Simulation summary

crystal & space group & case & functional & remark & result \\
\hline
Ga$_{6}$AlAs$_{4}$Sb$_{3}$ & P1, triclinic & substitutional P on the As site (site 2 of 4), 1 out of 8 & DFT-LDA & doubtful: it includes the strain energy of another functional's geometry & ΔE$_{sub}$ 0.00 eV \\
NbWMo & - & (110) film, about 8 Å thick ({10-10} on the underlying hexagonal axes) & MS-PBEl & - & N(E) within ~0.2 eV of E$_{F}$ 0.860 states/eV per atom \\
D022 NbPd$_{3}$ & - & substitutional Al on the Nb site, 1 out of 9 & GGA-PBEsol & - & ΔE$_{sub}$ -0.63 eV \\
V$_{2}$Se$_{3}$ & - & two-dimensional structure & r²SCAN & - & work function 5.14 eV \\
RhAsS(110) surface & P2$_{1}$3, cubic & t$_{film}$ = 8.1 Å & MACE-MPA-0 (machine-learned potential) & - & surface energy 1.36 J/m² \\
CaMgAsO4F & C2/c & - & HSE & - & theoretical widest DOS gap near the Fermi level E$_{F}$ 6.327 eV; theoretical highest occupied to lowest unoccupied eigenvalue gap 6.327 eV \\
Ba$_{2}$GeBi$_{5}$ & I4mm, tetragonal & - & r²SCAN & - & N(E) within ~0.4 eV of E$_{F}$ 0.478 states/eV per atom \\
Rb$_{2}$ReI$_{6}$(111) surface & Fm$\bar{3}$m, cubic & t$_{film}$ = 6.5 Å & HSE & not the ground state & mean nearest-neighbour distance 2.966 Å; film thickness (nucleus to nucleus) 3.190 Å; minimum nearest-neighbour distance 2.734 Å \\
VWRu(100) surface & P4/nmm, tetragonal & t$_{film}$ = 7.6 Å & GGA-PBEsol & - & N(E) within ~0.2 eV of E$_{F}$ 0.969 states/eV per atom \\
TaNb3S8 & R3m & - & rev-vdW-DF2 & - & volume 19.3 Å³/atom \\
BiGaO$_{3}$ & Pmc2$_{1}$, orthorhombic & - & DD-RSH-CAM & - & theoretical widest DOS gap near the Fermi level E$_{F}$ 4.259 eV; theoretical highest occupied to lowest unoccupied eigenvalue gap 4.259 eV \\
Y2ZrAs3 & I4/mmm & (110) surface, 8.4 Å film & HSE & - & work function 3.45 eV \\